DFT results

When LiNb13O33 (C2/m) (+2.25% shear strain between [100] and [010]) is calculated with BEEF-vdW (remark: doubtful: the cells may differ in a second way, such as a distortion that only some of them made, so their differences needn't come from the stated change), the directionally averaged hole effective mass (harmonic mean) is 8.080 m0.
When MgZn₆S₆Se (R3m) (at 1 GPa) is calculated with SG4, the directionally averaged hole effective mass (harmonic mean) is 0.420 m0.
When LiBa₄Nb₃O₁₂ (Im3̄m) is calculated with PBEsol (remark: doubtful), the directionally averaged hole effective mass (harmonic mean) is 1.568 m0.
When HfTi₃O₈ (C2/m) is calculated with AM05, the directionally averaged hole effective mass (harmonic mean) is 2.510 m0.
When Pb₃Zn₄Te₇ (Cm) is calculated with r2SCAN, the directionally averaged hole effective mass (harmonic mean) is 0.647 m0.
When MgCoGaO4 (Imma) is calculated with PBEsol (remark: doubtful: the gap is so narrow that the bands may be inverted), the directionally averaged hole effective mass (harmonic mean) is 2.739 m0.
We ran r2SCAN on Bi₂SiN₂O₂ (P3̄m1) (on the lattice of Bi2CN2O2) and found that its directionally averaged hole effective mass (harmonic mean) is 0.996 m0 and its median energy of optical transitions is 4.727 eV.
When CsK₅P₂ (P3m1) is calculated with r²SCAN-L (remark: doubtful), the directionally averaged hole effective mass (harmonic mean) is 2.185 m0.
When As₄Se₂S₃ (C2/c) (-2.4% uniaxial strain along [100]) is calculated with rev-vdW-DF2, the directionally averaged hole effective mass (harmonic mean) is 0.306 m0, the median energy of optical transitions is 3.010 eV, the strain energy is 3.044 meV atom⁻¹ and the uniaxial normal stress (compression negative) is -1.623 GPa.
We ran TASK on 3R-AgGaO₂ (+0.8% uniaxial strain along [0001]) (remark: doubtful) and found that its directionally averaged hole effective mass (harmonic mean) is 0.744 m0.
Measurements on Bi2Te3 (R-3m) find a hole mass of 0.21 m_e (300 K). When Bi₂Te₃ (R3̄c) is calculated with PBEsol, the directionally averaged hole effective mass (harmonic mean) is 0.708 m0.
We ran HSE06 on LiLa₂FeO₆ (R3̄) (-3% biaxial strain in the (11-20) plane) (remark: not the ground state) and found that its directionally averaged hole effective mass (harmonic mean) is 1.244 m0, its highest spin magnetic moment among all atomic sites is 2.660 μB, its strain energy is 17.86 meV atom⁻¹ and its avg. in-plane stress (+ = tension) is -9.069 GPa.
When Ag5Se2Cl (C2/m) is calculated with mTASK, the directionally averaged hole effective mass (harmonic mean) is 0.958 m0.
When Li₂ThBi₂ (P3̄m1) (at 2 GPa) is calculated with TM, the directionally averaged hole effective mass (harmonic mean) is 0.266 m0.
When Ba2PbZr3O9 (C2) (+3.6% biaxial strain in the (100) plane) is calculated with LDA (remark: doubtful), the directionally averaged hole effective mass (harmonic mean) is 1.549 m0.
When WO₃ (Pbcn) is calculated with r²SCAN+SOC (remark: doubtful: the result may have an error that comes from the set-up or the analysis), the directionally averaged hole effective mass (harmonic mean) is 1.942 m0.